Calculated properties

With binary-encounter-Bethe (BEB) theory on G0W0 levels//ωB97X-D3(BJ), we obtain for gaseous TeOBr2 (name: dibromooxotellurium) (remark: not checked against measurements) an electron energy at the peak of the ionization cross section of 66 eV. With r²SCAN+rVV10//rev-vdW-DF2, we obtain for Ir(100) with adsorbed cyclo-CCCH₂CH₂CHCHCH₂CH₂ (remark: the same calculation in rev-vdW-DF2 missed its lab check) a formation energy (against CH4(g) and H2(g)) of 6.18 eV. Calculations on a H–Ge defect pair (Hᵢ–Ge_Al) in aluminum nitride (AlN) (charge -1, spin 1/2, about Cs symmetry, nucleus: Al with 4 N at 1.87 to 1.90 Å, 6.23 Å from the atom with the most spin, mean of 2 alike) with r²SCAN on HSE06 geometries (remark: this charge is never the stable one; rough, as it's sensitive to the k-mesh; the isotropic part lacks core polarization) yield an isotropic ²⁷Al hyperfine coupling a of 8.37 MHz and an axial ²⁷Al hyperfine coupling b (A∥ = a + 2b) of 0.14 MHz. With RPBE on rescaled r²SCAN geometries, we obtain for (0001) cleavage of AuSn in P6₃/mmc, No. 194 (NiAs-type lattice, fracture surfaces ending in Sn and Au respectively, their top layers 1.40 Å apart in the bulk) (remark: not checked against measurements) a rigid work of separation (both faces together, unrelaxed) of 1.363 J/m² and a peak traction (in rigid separation, estimated at r2SCAN's peak opening) of 8.69 GPa. With HSE06 on r²SCAN geometries, we obtain for a Zn atom (bonded to 4 O; 2.43 Å from the defect) at an O vacancy holding one H (charge -1; as H on metal; the missing O was bonded to 2 In, 1 Ga and 1 Zn; nearest metals In at 1.7 Å, Ga at 2.0 Å, In at 2.4 Å, Zn at 2.7 Å and Zn at 3.4 Å) in underdense amorphous InGaZnO₄ of density 4.75 g/cm³ (remark: such values missed their lab check; a learned potential made the glass; it may ionize in a larger cell; metals trap two of the electrons, and in HSE06 such forms are almost never as stable as charge +1) a quadrupole coupling C_Q of ⁶⁷Zn of 25.7 MHz. With transition-state theory on HSE06-D3(BJ)//r²SCAN+rVV10, we obtain for the reaction B-O-H* + TiCl4 → B-O-TiCl3* + HCl (next cycle's ligand exchange; following O-H* + BCl3 → O-BCl2* + HCl and then O-BCl2* + H2O → O-BCl(OH)* + HCl and then O-BCl(OH)* + H2O → O-B(OH)2* + HCl; the grafted B is bonded to one O of the surface) on low-cristobalite SiO₂(101) carrying 4.9 single (Q³) SiOH groups per 100 Å² (lateral cell size 1.63 nm²) (remark: r2SCAN+rVV10 missed its lab check on barriers) a log10 of the rate of crossing the barrier in s⁻¹ (from the gas at 1 Torr, per free site, 100 °C) of -1.2, a log10 of the rate of crossing the barrier in s⁻¹ (from the gas at 1 Torr, per free site, 200 °C) of -0.8, a log10 of the rate of crossing the barrier in s⁻¹ (from the gas at 1 Torr, per free site, 300 °C) of -0.5, a log10 of the rate of crossing the barrier in s⁻¹ (from the gas at 1 Torr, per free site, 400 °C) of -0.3, a log10 of the rate constant of crossing the barrier in s⁻¹ (from the adsorbed state, 100 °C) of 2.8 and a log10 of the rate constant of crossing the barrier in s⁻¹ (from the adsorbed state, 200 °C) of 5.0. Calculations on the mean spectrum of 8 random O atoms in a-In-Ga-O (cation ratio In:Ga = 1:5) (defect-free, melt-quenched sample 7, broadened by 1 eV, energy scale aligned to the experimental peak of ZnO) with LAK with a full core hole on r²SCAN geometries (remark: such values missed their lab check; a learned potential made the glass) yield an onset of the O K-edge absorption (where the cross-section reaches 0.25 Mb) of 532.46 eV, a centroid of the O K-edge absorption (over 528 to 548 eV) of 538.93 eV and a peak energy of the O K-edge absorption (the only peak) of 534.7 eV. With a mean-field microkinetic model on r²SCAN+rVV10//rev-vdW-DF2 (worse than guessing on published processes), we obtain for thermal ALD of Co on Co(0001) from Co(EtCp)2, then O2, then NH3 (doses: 10 Pa for 2 s then 100 Pa for 10 s then 100 Pa for 10 s, with 5 s purges) (remark: this model missed its lab check; the model has no sink for the precursor's carbon, so any that stays limits growth; saturation is unsure, as dense layers rebuild the surface; self-limited growth, with solid Co3O4 favoured) a net Co growth per cycle (300 °C) of 1.4 atoms/nm². With r²SCAN-D4/SMD//B3LYP-D4, we obtain for the rupture of the Si–N linkage upon OH⁻ attack on Si(OH)₃–NHSiH₃ (a molecular model of silicon nitride) in aqueous media (associative path, 1 extra explicit water, 1 M etchant) (remark: this method missed its lab check; with so few waters the separated reactants lie too high, so the etchant seems too reactive) a Gibbs energy of the reactant complex relative to the separated reactants (25 °C) of -30.6 kJ/mol, a Gibbs energy of the first transition state relative to the separated reactants (Si-O forms and H transfer, 25 °C) of 20.8 kJ/mol, a Gibbs energy of the first intermediate relative to the separated reactants (adduct, 25 °C) of -13.5 kJ/mol, a Gibbs energy of the second transition state relative to the separated reactants (H transfer, 25 °C) of 15.3 kJ/mol, a Gibbs energy of the second intermediate relative to the separated reactants (adduct, 25 °C) of 17.8 kJ/mol and a Gibbs energy of the product complex relative to the separated reactants (25 °C) of -56.8 kJ/mol. Calculations on a freestanding 0.46-nm-diameter nanowire oriented along the [0001] direction of ditantalum nitride (Ta₂N) in P-3m1, No. 164 (Ta₄N₂ per period, 6 atoms in total) with PBEsol on rescaled r²SCAN geometries yield a largest atomic magnetic moment of 0.08 μB, a lowest atomic magnetic moment (negative if opposed to the largest) of 0.01 μB and a net sum of the atomic magnetic moments (per 6-atom cell) of 0.24 μB. With DD-PBE0 on HSE06 geometries, we obtain for a S–Ag defect pair (S_O–Ag_Zn) in zinc(II) oxide (ZnO) (charge 0, spin 1/2, about C3v symmetry, nucleus: Zn with 4 O at 1.97 to 2.02 Å, 4.69 Å from the atom with the most spin) a quadrupole coupling eQVzz/h of ⁶⁷Zn of 6.75 MHz and a net spin on the atom (in its Voronoi cell) of 0.004 electrons. With harmonic transition-state theory on RPBE//rev-vdW-DF2, we obtain for Si₃H₈* scission to SiH₃SiHSiH₃* + H* on Si-terminated CoSi₂ (111) precovered by 3.4 C5H4Et (EtCp) nm⁻² (lateral cell area: 1.49 nm²) (remark: the layer has a lower arrangement that the search missed; the reactant is unbound in this method, so this means little) a log10 of the forward rate constant in s⁻¹ (200 °C) of -22.0, a log10 of the forward rate constant in s⁻¹ (300 °C) of -16.3 and a log10 of the forward rate constant in s⁻¹ (400 °C) of -12.3.